Computed values

Task: estimate the PBEsol result for the band of the rock of CH3 bonded to C (mixed with the C-C stretch of CH3 bonded to C; rock of CH3 bonded to N; the 4th highest in wavenumber of 4 such; 2 modes per cell) at the reacting site after the step Si-H* + Hf(NEtMe)4 → Si-Hf(NEtMe)3* + HNEtMe on Si(100)-(2×1) with the dangling bond of each dimer atom saturated by H (1.2 nm² supercell) (remark: the product may have lower forms).
Answer: harmonic wavenumber (intensity-weighted mean) 883 cm-1

Task: estimate the r²SCAN+rVV10 result for the band of the antisymmetric C-H stretch of CH3 bonded to Si (6 modes per cell) at the reacting site after the step O-H* + SiMe3(NMe2) → O-SiMe3* + HNMe2 on hydroxylated (001) surface of monoclinic HfO2 with 7.6 bridging OH groups per nm² (1.1 nm² supercell) (remark: such values missed their lab check in r2SCAN+rVV10; the product may have lower forms).
Answer: harmonic wavenumber (intensity-weighted mean) 3091 cm-1, anharmonic wavenumber (Morse estimate) 2963 cm-1 and harmonic wavenumber with D in place of H 2286 cm-1